First-principles data

| Compound | System | Functional | Remark | Result |
|---|---|---|---|---|
| cleavage of the Ga–N bond by H₃PO₄ in water for the Ga(NH₂)₂(NH₃)-NHGa(NH₂)₂(NH₃) cluster model of GaN | with 3 extra explicit water molecules and 1 M etchant, route where the new group first attaches to the metal | ωB97M-V/SMD//B3LYP-D4 | this method missed its lab check; includes the metal's uptake of water; the metal may hold too few waters; forms with a further bridge, which can be much lower, were left out | electronic energy ΔE of the prereaction complex referenced to the free reactants -360.3 kJ mol⁻¹; ΔE‡_el (separated reactants → TS1, Ga-O bond formation) -343.8 kJ mol⁻¹; ΔEel of the intermediate vs. separated reactants (scissile bond intact, new non-aqua ligand on the metal) -392.5 kJ mol⁻¹; Eel(TS2, Ga–N cleavage) − Eel(separated reactants) -344.5 kJ mol⁻¹; electronic energy of the product complex relative to the isolated reactants -393.7 kJ mol⁻¹ |
| amorphous In-Zn oxide (In:Zn = 1:2) | O atom (bonded to 2 In and 2 Zn; 3.83 Å from the defect) at an O vacancy with one H 2.4 Å away (charge -1; as H on metal; the missing O was bonded to 2 In and 2 Zn; the metals nearest to the vacant site are In at 1.8 Å, Zn at 2.2 Å, In at 2.4 Å, Zn at 2.4 Å and Zn at 3.5 Å) | HSE06 on r2SCAN geometries | such values missed their lab check; a learned potential made the glass; it may ionize in a larger cell; metals trap two of the electrons, and in HSE06 such forms are almost never as stable as charge +1 | NQCC C_Q for ¹⁷O 1.53 MHz |
| Ge(100)-(2×1) slab fully H-capped at the dimers, one H per dimer atom | etch step (*Ge)GeBr3 + Br(g) → *Ge• + GeBr4(g) (Br• breaking the last Ge-Ge back bond; once the site has reacted with 2 HBr), A = 1.28 nm² per surface cell | HSE06-D3(BJ)//r2SCAN+rVV10 | this method missed its lab check on barriers; a barrierless path may exist; its electronic state is in doubt; semilocal DFT tends to lower or remove radicals' barriers | ΔE‡ relative to the initial state 0.36 eV; reverse barrier height referenced to the adsorbed products 0.93 eV |
| CH₃CHCH₂* on Rh(100) | - | detailed balance with unit sticking on rev-vdW-DF2 | this method missed its lab check on binding energies | log₁₀ of the desorption rate coefficient in s⁻¹ at 200 °C 2.0; log₁₀ of the desorption rate coefficient in s⁻¹ at 300 °C 4.6; log₁₀ of the desorption rate coefficient in s⁻¹ at 400 °C 6.4 |